Simulation summary

Mg<sub>5</sub>ZnGa<sub>6</sub> (Immm, no. 71), (001) slab, 19.0 Å film by PBEsol => work function 3.87 eV
Ti<sub>3</sub>Ir<sub>2</sub>Pt, (101)-oriented slab, about 11 Å thick ({301} on the underlying tetragonal axes), with Ni for the outermost Ir by r²SCAN => work function 4.17 eV
MgYAl4 (Immm), (100) surface, 8.9 Å film by HSE06 => work function 4.11 eV
Au<sub>4</sub>Zn (R-3m, no. 166), (10-11) slab, 7.5 Å film by HSE06 => work function 4.71 eV
PdGa<sub>3</sub>, (100)-oriented slab, about 8 Å thick, with Si for the outermost Ga by r²SCAN => work function 4.71 eV
Ti<sub>2</sub>Pt<sub>2</sub>In, (100)-oriented slab, about 7 Å thick (on the ordered crystal's own axes), with Au for the outermost Pt by HSE06 => work function 4.48 eV
MnCu<sub>2</sub>Al Heusler alloy (Fm-3m, no. 225), (110) slab, 4.1 Å film by r²SCAN+SOC (remark: doubtful) => work function 4.55 eV
Sn (Pa-3), (110) surface, 6.4 Å film by PBEsol (remark: doubtful: the cells may differ in a second way, such as a distortion that only some of them made, so their differences needn't come from the stated change) => work function 4.21 eV [measured: Sn (β (white tin), I41/amd): work function = 4.3 eV (photoelectric)]
Ta<sub>2</sub>WB<sub>2</sub>, (100)-oriented slab, about 12 Å thick (on the ordered crystal's own axes), with Mo for the outermost Ta by r²SCAN => work function 4.56 eV
Rh<sub>5</sub>Pd (P4/mmm, no. 123), (110) slab, 3.8 Å film by PBEsol => work function 5.31 eV
Ru<sub>2</sub>RhAl<sub>3</sub> (P4/mmm, no. 123), (110) slab, 6.3 Å film by HSE06 => work function 4.82 eV
ZrCuAl (P-62m, no. 189), (10-10) slab, 22.7 Å film by BEEF-vdW => work function 3.73 eV
PtZn<sub>3</sub> (I4/mmm, no. 139), (100) slab, 9.5 Å film by PBEsol => work function 4.59 eV
CoAg<sub>3</sub>Cu<sub>2</sub> (C2/m, no. 12), (100) slab, 12.3 Å film by r²SCAN => work function 4.26 eV
Hf<sub>2</sub>TiS<sub>2</sub>Se<sub>4</sub>, As<sub>S</sub> defect in a sheet, 1 in 6 by HSE06 (remark: doubtful) => work function 6.18 eV
Zr6SiSb2 (P-62m), (10-10) surface, 13.0 Å film by PBEsol => work function 3.80 eV
SrMgAg, (100)-oriented slab, about 8 Å thick (on the ordered crystal's own axes), with Cu for the outermost Ag by LDA => work function 3.42 eV
ZrV2Te6, P substituting for Te (next to 2 V and 1 Zr) in a sheet, 1 in 18 by PBEsol => work function 4.83 eV
Ag3CuIn (Pnma), (100) surface, 10.5 Å film by LDA => work function 4.65 eV
Hf<sub>2</sub>Ni<sub>4</sub>ZnGa, (10-10)-oriented slab, about 10 Å thick, with Pt for the outermost Ni by MS-B86bl => work function 4.09 eV
Au<sub>2</sub>AgZn<sub>4</sub> (R-3m, no. 166), (0001) slab, 20.7 Å film by HSE12s => work function 4.05 eV
ZrV2B2 (I4/mmm), (100) surface, 10.2 Å film by mBEEF => work function 4.26 eV
HfTi<sub>2</sub>C<sub>2</sub>N (I4mm, no. 107), (110) slab, 8.8 Å film by HSE03+SOC => work function 3.54 eV
Fe<sub>8</sub>N, (101)-oriented slab, about 8 Å thick, with Mn for the outermost Fe by optPBE-vdW => work function 4.78 eV